Simulation summary

| compound | space group | system | functional | E_form [eV atom⁻¹] |
|---|---|---|---|---|
| ordered LiBa₀.₅Ca₀.₅N | P2₁/m | - | r2SCAN | -0.64 |
| TaSCl | P31m | - | r2SCAN+rVV10 | -1.23 |
| CrHfF₆ | I4/mmm | - | r2SCAN+U+rVV10 | -3.50 |
| UHf₃N₄ | I4/mmm | - | r2SCAN | -1.75 |
| LuMn6GaSi5 | P4mm | - | r2SCAN | -0.35 |
| TiSiO4 | I41md | - | HSE06 | -2.88 |
| CsTcO₄ | Pnma | - | r2SCAN | -1.86 |
| Ca₃OsH₆ | Cmc2₁ | - | r2SCAN | -0.55 |
| Mg4Au2P3 | R-3m | - | r2SCAN | -0.35 |
| La₃TiBi₅ | P6₃/mcm | - | r2SCAN+rVV10 | -0.97 |
| NaY2I6 | P312 | - | r2SCAN+rVV10 | -1.50 |
| Rb₃Li₂Mn₃O₈ | C2/m | - | r2SCAN+U | -1.78 |
| Ta12O7 | Cmmm | no spin | PBE | -1.39 |
| Er₇Ru₂Po₂ | Imm2 | - | r2SCAN | -0.69 |
| InAlTeO₆ | P2 | - | r2SCAN | -1.91 |
| SrCaAuIn₇ | P4mm | - | r2SCAN | -0.44 |